Task: estimate the r2SCAN+rVV10 result for CuHg2GaTe4 [I-42m, tetragonal].
Answer: number of 4p electrons per gallium atom in filled states 1.9, number of 5s electrons per tellurium atom in filled states 1.8, DOS-weighted average of E − E_VBM over occupied Te 5s states -11.64 eV, number of 5p electrons per tellurium atom in filled states 4.6 and DOS-weighted average of E − E_VBM over occupied Te 5p states -2.99 eV

Q: What does r2SCAN+rVV10 give for C12H9Cl3N2Sn [P-1]?
A: The computed minimum direct band gap with spin-orbit coupling is 1.88 eV.

Q: What does HSE give for C6H12N2O7P2 [P-1, triclinic]?
A: The computed band-gap energy is 5.6 eV.

Q: What does r²SCAN give for Mg2Cu3 [Cmce, orthorhombic]?
A: The interband ε2 at 3 eV is 6.7 and the interband ε2 at 5 eV is 3.5.

Task: estimate the r²SCAN result for Hf4Co2In5 [P2/m].
Answer: number of 5p electrons per indium atom in filled states 2.2 and centre of gravity of the occupied In 5p states with respect to the Fermi energy -3.14 eV

Q: What does r2SCAN+U+rVV10 give for Mn2(OH)2BrCl [P3m1]?
A: The conduction-band effective mass is 0.38 m_e.

Q: What does r²SCAN give for Y2Sn5 [Pmmn, orthorhombic]?
A: The ε′(633 nm) is -6.5 and the imaginary part of the relative permittivity at 633 nm is 20.

Task: estimate the r2SCAN+rVV10 result for C16H15N3S2 [P-1, triclinic].
Answer: computed direct band gap 2.13 eV

Q: What does r²SCAN give for CrFeCoSi [F-43m, cubic]?
A: The plasma frequency is 2.34 eV, the square root of the mean-square Fermi velocity is 2.18 ×10⁵ m/s, the ρλ is 21.7 ×10⁻¹⁶ Ω m² and the charge-current spin polarization Pj is 100 %.

Q: What does r²SCAN give for Hf6NbAl5 [Cmmm, orthorhombic]?
A: The energy width ΔE of the hyperbolic window is 0.00 eV and the average interband ε₂ between 800 and 2500 nm is 44.

Q: What does r²SCAN give for Ca2IrPd3Ga4 [P-4m2, tetragonal]?
A: The bare intraband plasma frequency ħω_p is 4.39 eV, the smallest principal Drude plasma energy ħω_p is 3.89 eV, the lowest plasmon energy is 13.04 eV, the plasmonic figure of merit −ε′/ε″ at 633 nm is 0.69, the percentage of solar radiation absorbed by an opaque slab is 31 % and the visible light transmittance of a 10 nm film is 30 %.

Q: What does r²SCAN give for Mg2AuZn [Fm-3m, cubic]?
A: The density of states at the Fermi level with spin-orbit coupling is 0.27 per eV per atom.

Q: What does r²SCAN give for ZrCu2 [P6/mmm, hexagonal]?
A: The zz component of the Zr electric-field-gradient tensor in its principal axis system is 6.48 ×10²¹ V/m², the zirconium electric field gradient (EFG) asymmetry parameter is 0.00, the magnitude of e²qQ/h at the Zr site is 27.6 MHz, the highest nuclear quadrupole resonance frequency of zirconium is 8.27 MHz, the zz component of the Cu electric-field-gradient tensor in its principal axis system is 5.86 ×10²¹ V/m² and the copper electric field gradient (EFG) asymmetry parameter is 0.00.

Q: What does r2SCAN+U+rVV10 give for CsInVCl6 [P312, trigonal]?
A: The computed direct band gap is 2.19 eV.

Task: estimate the r2SCAN+rVV10 result for SrCaPdAl [R3m].
Answer: plasma frequency 4.19 eV, square root of the mean-square Fermi velocity 5.47 ×10⁵ m/s, ρλ 16.6 ×10⁻¹⁶ Ω m², lowest free-carrier plasma energy 3.70 eV, largest principal plasma frequency 4.42 eV and resistivity × MFP along the best axis 15.5 ×10⁻¹⁶ Ω m²

Task: estimate the r2SCAN+U shifted to the HSE06 gap result for BaYFeO4 [Pnma].
Answer: a-axis refractive index at 589 nm 2.15, nb(589 nm) 2.14 and nc(589 nm) 2.13

Q: What does r²SCAN give for MgZrPt2 [Fm-3m, cubic]?
A: The average volume of magnesium atoms by Bader partitioning is 5.4 Å³, the average volume of zirconium atoms by Bader partitioning is 12.6 Å³ and the average volume of platinum atoms by Bader partitioning is 25.6 Å³.

Q: What does r²SCAN give for La2CdO2Se2 [P42/nmc, tetragonal]?
A: The electron effective mass in the ab plane is 0.32 m_e and the effective electron mass in the c direction is 0.50 m_e.

Q: What does r2SCAN+U shifted to the HSE06 gap give for KFePO4 [P21/c, monoclinic]?
A: The static refractive index n(0) is 1.62, the electronic dielectric constant is 2.62, the refractive index at a wavelength of 589 nm is 1.64, the birefringence Δn at long wavelengths is 0.008, the optical anisotropy Δn (589 nm) is 0.009 and the reciprocal dispersive power is 48.

Task: estimate the r2SCAN+rVV10 result for Ta2CSeS [P3m1, trigonal].
Answer: mean atoms-in-molecules (AIM) charge on Ta 1.86 e, mean atoms-in-molecules (AIM) charge on C -2.04 e, mean atoms-in-molecules (AIM) charge on Se -0.74 e and mean atoms-in-molecules (AIM) charge on S -0.94 e

Task: estimate the r²SCAN result for RbLiF3 [P21/c, monoclinic].
Answer: heat of formation -2.4 eV atom⁻¹

Q: What does r²SCAN give for Cu3Ti-type Cu3Sn?
A: The zz component of the Sn electric-field-gradient tensor in its principal axis system is -1.64 ×10²¹ V/m² and the tin electric field gradient (EFG) asymmetry parameter is 0.30.

Task: estimate the r2SCAN+rVV10 result for RbCeTe2 [R-3m, rhombohedral].
Answer: average volume of rubidium atoms by Bader partitioning 30.1 Å³, average volume of cerium atoms by Bader partitioning 23.2 Å³ and average volume of tellurium atoms by Bader partitioning 52.8 Å³

Q: What does r2SCAN+rVV10 give for K8AuI4Br3 [R-3m, rhombohedral]?
A: The heat of formation is -1.6 eV atom⁻¹.